Calculated properties

HSE06 + SOC predicts that negative charge carriers (e⁻) in ZnSn₂F₆ in P2₁/c has a Seebeck coefficient at 900 K (doping 1e+18 per cm³) of -732 μV/K, a Seebeck coefficient at 900 K (doping 1e+19 per cm³) of -533 μV/K, a Seebeck coefficient at 900 K (doping 1e+20 per cm³) of -336 μV/K and a Seebeck coefficient at 900 K (doping 1e+21 per cm³) of -149 μV/K.
r2SCAN + SOC gives holes in SrLaAuS3 in Cmcm a Seebeck coefficient at 900 K (doping 1e+18 per cm³) of 756 μV/K, a Seebeck coefficient at 900 K (doping 1e+19 per cm³) of 558 μV/K, a Seebeck coefficient at 900 K (doping 1e+20 per cm³) of 362 μV/K and a Seebeck coefficient at 900 K (doping 1e+21 per cm³) of 184 μV/K.
r2SCAN + SOC gives negative charge carriers (e⁻) in BaCuAs in P-6m2 (remark: The undoped crystal's own electrons and holes change the coefficient by 10 μV/K or more up to 10¹⁹ per cm³ at 300 K, up to 10²⁰ at 600 K and up to 10²¹ at 900 K, and the second set's often at heavier doping and lower temperature too. Those values, of which some even have their sign reversed, hang on the gap, and on giving electrons and holes the same relaxation time. r2SCAN usually makes a gap too narrow. HSE06 gives these bands a gap of 0.55 eV) a Seebeck coefficient at 900 K (doping 1e+18 per cm³) of 84 μV/K, a Seebeck coefficient at 900 K (doping 1e+19 per cm³) of 78 μV/K, a Seebeck coefficient at 900 K (doping 1e+20 per cm³) of 0 μV/K and a Seebeck coefficient at 900 K (doping 1e+21 per cm³) of -223 μV/K.
HSE06 + SOC gives negative charge carriers (e⁻) in NaBe₄SbO₇ in P6₃mc a Seebeck coefficient at 900 K (doping 1e+18 per cm³) of -639 μV/K, a Seebeck coefficient at 900 K (doping 1e+19 per cm³) of -442 μV/K, a Seebeck coefficient at 900 K (doping 1e+20 per cm³) of -252 μV/K and a Seebeck coefficient at 900 K (doping 1e+21 per cm³) of -88 μV/K.
r2SCAN + SOC gives positive charge carriers (holes) in Ti(PO₄)F in C2/c a Seebeck coefficient at 900 K (doping 1e+18 per cm³) of 856 μV/K, a Seebeck coefficient at 900 K (doping 1e+19 per cm³) of 658 μV/K, a Seebeck coefficient at 900 K (doping 1e+20 per cm³) of 460 μV/K and a Seebeck coefficient at 900 K (doping 1e+21 per cm³) of 262 μV/K.
HSE06 + SOC gives positive charge carriers (holes) in ordered AgIn₀.₅Ga₀.₅Te₂ in I-4 a Seebeck coefficient at 900 K (doping 1e+18 per cm³) of 593 μV/K, a Seebeck coefficient at 900 K (doping 1e+19 per cm³) of 409 μV/K, a Seebeck coefficient at 900 K (doping 1e+20 per cm³) of 223 μV/K and a Seebeck coefficient at 900 K (doping 1e+21 per cm³) of 84 μV/K.
HSE06 + SOC predicts that positive charge carriers (holes) in Ca₃ZnO₄ in Cmmm has a Seebeck coefficient at 900 K (doping 1e+18 per cm³) of 885 μV/K, a Seebeck coefficient at 900 K (doping 1e+19 per cm³) of 687 μV/K, a Seebeck coefficient at 900 K (doping 1e+20 per cm³) of 489 μV/K and a Seebeck coefficient at 900 K (doping 1e+21 per cm³) of 294 μV/K.
HSE06 + SOC predicts that positive charge carriers (holes) in CaGaSn in P6₃/mmc has a Seebeck coefficient at 900 K (doping 1e+18 per cm³) of -34 μV/K, a Seebeck coefficient at 900 K (doping 1e+19 per cm³) of -33 μV/K, a Seebeck coefficient at 900 K (doping 1e+20 per cm³) of -29 μV/K and a Seebeck coefficient at 900 K (doping 1e+21 per cm³) of 19 μV/K.
HSE06 + SOC predicts that negative charge carriers (e⁻) in CaInNbO₅ in C2/c has a Seebeck coefficient at 900 K (doping 1e+18 per cm³) of -650 μV/K, a Seebeck coefficient at 900 K (doping 1e+19 per cm³) of -454 μV/K, a Seebeck coefficient at 900 K (doping 1e+20 per cm³) of -270 μV/K and a Seebeck coefficient at 900 K (doping 1e+21 per cm³) of -149 μV/K.
r2SCAN + SOC gives positive charge carriers (holes) in ZnBeSe₂ in Pmn2₁ a Seebeck coefficient at 900 K (doping 1e+18 per cm³) of 622 μV/K, a Seebeck coefficient at 900 K (doping 1e+19 per cm³) of 425 μV/K, a Seebeck coefficient at 900 K (doping 1e+20 per cm³) of 238 μV/K and a Seebeck coefficient at 900 K (doping 1e+21 per cm³) of 100 μV/K.
HSE06 + SOC gives positive charge carriers (holes) in Cu₂HgO₄ in I4₁/a a Seebeck coefficient at 900 K (doping 1e+18 per cm³) of 829 μV/K, a Seebeck coefficient at 900 K (doping 1e+19 per cm³) of 644 μV/K, a Seebeck coefficient at 900 K (doping 1e+20 per cm³) of 446 μV/K and a Seebeck coefficient at 900 K (doping 1e+21 per cm³) of 250 μV/K.
HSE06 + SOC predicts that negative charge carriers (e⁻) in MgAl₂Se₄ in I-4 has a Seebeck coefficient at 900 K (doping 1e+18 per cm³) of -586 μV/K, a Seebeck coefficient at 900 K (doping 1e+19 per cm³) of -390 μV/K, a Seebeck coefficient at 900 K (doping 1e+20 per cm³) of -215 μV/K and a Seebeck coefficient at 900 K (doping 1e+21 per cm³) of -87 μV/K.